We ran HSE06 on r2SCAN+rVV10 geometries on gadolinium-doped Hf0.5Zr0.5O2, monoclinic P21/c polymorph, 6.25% cation-site substitution, 1.56% of O sites vacant as compensation (ε_xx = ε_yy = -3% referred to the polar phase's (001) plane, this phase's own lowest-energy orientation, one SQS realization, Hf15Zr15Gd2O63) (remark: not checked against measurements; 4f levels left out) and found that its top of the occupied states relative to that of the polar orthorhombic Pca2_1 film, anion-aligned is -0.09 eV and its lowest unoccupied level relative to that of the polar Pca21 film, aligned at the anions is 0.29 eV.
We ran HSE06 on r2SCAN+rVV10 geometries on Ge-substituted Pbca ZrO2 (antipolar orthorhombic), Ge/(all cations) = 6.25% (ε_xx = ε_yy = -1% referred to the polar phase's (111) plane, this phase's own lowest-energy orientation, one SQS realization, Zr30Ge2O64) (remark: not checked against measurements) and found that its top of the occupied states relative to that of the polar orthorhombic Pca2_1 film, anion-aligned is 0.11 eV and its lowest unoccupied level relative to that of the polar Pca21 film, aligned at the anions is -0.34 eV.
When antipolar orthorhombic Pbca HfO2 with a strontium cation fraction of 3.12% and a compensating oxygen-vacancy concentration of 1.56% of O sites (ε_xx = ε_yy = +3% referred to the polar phase's (111) plane, this phase's own lowest-energy orientation, one SQS realization, Hf31SrO63) is calculated with HSE06 on r2SCAN+rVV10 geometries (remark: not checked against measurements), the top of the occupied states relative to that of the polar orthorhombic Pca2_1 film, anion-aligned is -0.03 eV and the lowest unoccupied level relative to that of the polar Pca21 film, aligned at the anions is 0.43 eV.
We ran HSE06 on r2SCAN+rVV10 geometries on barium-doped HfO2, monoclinic P21/c polymorph, 3.12% cation-site substitution, 1.56% of O sites vacant as compensation (ε_xx = ε_yy = 0% referred to the polar phase's (111) plane, this phase's own lowest-energy orientation, one SQS realization, Hf31BaO63) (remark: not checked against measurements; the monoclinic phase is strongly distorted) and found that its top of the occupied states relative to that of the polar orthorhombic Pca2_1 film, anion-aligned is -0.02 eV and its lowest unoccupied level relative to that of the polar Pca21 film, aligned at the anions is -0.05 eV.
We ran HSE06 on r2SCAN+rVV10 geometries on polar orthorhombic (Pca21) HfO2 with Al on 6.25% of the cation sites and compensating vacancies on 1.56% of the O sites (clamped to the polar phase's (111) plane at 0% biaxial strain, in its own lowest orientation, one quasi-random Hf30Al2O63 cell) (remark: not checked against measurements) and found that its top of the occupied states relative to that of the polar orthorhombic Pca2_1 film, anion-aligned is 0.00 eV and its lowest unoccupied level relative to that of the polar Pca21 film, aligned at the anions is 0.00 eV.
When calcium-doped Hf0.5Zr0.5O2, monoclinic P21/c polymorph, 3.12% cation-site substitution, 1.56% of O sites vacant as compensation (ε_xx = ε_yy = +1% referred to the polar phase's (111) plane, this phase's own lowest-energy orientation, one SQS realization, Zr16Hf15CaO63) is calculated with HSE06 on r2SCAN+rVV10 geometries (remark: not checked against measurements), the top of the occupied states relative to that of the polar orthorhombic Pca2_1 film, anion-aligned is -0.13 eV and the lowest unoccupied level relative to that of the polar Pca21 film, aligned at the anions is -0.10 eV.
When strontium-doped ZrO2, monoclinic P21/c polymorph, 3.12% cation-site substitution, 1.56% of O sites vacant as compensation (ε_xx = ε_yy = +1% referred to the polar phase's (111) plane, this phase's own lowest-energy orientation, one SQS realization, Zr31SrO63) is calculated with HSE06 on r2SCAN+rVV10 geometries (remark: not checked against measurements), the top of the occupied states relative to that of the polar orthorhombic Pca2_1 film, anion-aligned is -0.11 eV and the lowest unoccupied level relative to that of the polar Pca21 film, aligned at the anions is -0.05 eV.
We ran HSE06 on r2SCAN+rVV10 geometries on monoclinic HfO2, space group P21/c, with Ti substituted on 6.25% of the cation sublattice (ε_xx = ε_yy = +2% referred to the polar phase's (111) plane, this phase's own lowest-energy orientation, one SQS realization, Hf30Ti2O64) (remark: not checked against measurements) and found that its top of the occupied states relative to that of the polar orthorhombic Pca2_1 film, anion-aligned is -0.12 eV and its lowest unoccupied level relative to that of the polar Pca21 film, aligned at the anions is 0.08 eV.
When monoclinic (P21/c) Hf0.5Zr0.5O2 with Al on 6.25% of the cation sites and compensating vacancies on 1.56% of the O sites (clamped to the polar phase's (001) plane at -1% biaxial strain, in its own lowest orientation, one quasi-random Hf15Zr15Al2O63 cell) is calculated with HSE06 on r2SCAN+rVV10 geometries (remark: not checked against measurements), the top of the occupied states relative to that of the polar orthorhombic Pca2_1 film, anion-aligned is -0.06 eV and the lowest unoccupied level relative to that of the polar Pca21 film, aligned at the anions is 0.12 eV.
We ran HSE06 on r2SCAN+rVV10 geometries on the tetragonal (P42/nmc) phase of ZrO2 doped with Y on 6.25% of cation sites, with 1.56% of the O sites vacant for charge compensation (ε_xx = ε_yy = +2% referred to the polar phase's (001) plane, this phase's own lowest-energy orientation, one SQS realization, Zr30Y2O63) (remark: not checked against measurements; the tetragonal cell is distorted, and is tetragonal only on average) and found that its top of the occupied states relative to that of the polar orthorhombic Pca2_1 film, anion-aligned is -0.07 eV and its lowest unoccupied level relative to that of the polar Pca21 film, aligned at the anions is 0.70 eV.
When tetragonal-phase HfO2 with space group P42/nmc (ε_xx = ε_yy = -1% referred to the polar phase's (111) plane, this phase's own lowest-energy orientation) is calculated with HSE06 on r2SCAN+rVV10 geometries (remark: not checked against measurements), the top of the occupied states relative to that of the polar orthorhombic Pca2_1 film, anion-aligned is -0.11 eV and the lowest unoccupied level relative to that of the polar Pca21 film, aligned at the anions is 0.05 eV.
When the orthorhombic antipolar polymorph of Hf0.5Zr0.5O2 with Pbca symmetry (ε_xx = ε_yy = -1% referred to the polar phase's (001) plane, this phase's own lowest-energy orientation, one SQS realization, Hf16Zr16O64) is calculated with HSE06 on r2SCAN+rVV10 geometries (remark: not checked against measurements), the top of the occupied states relative to that of the polar orthorhombic Pca2_1 film, anion-aligned is -0.12 eV and the lowest unoccupied level relative to that of the polar Pca21 film, aligned at the anions is -0.18 eV.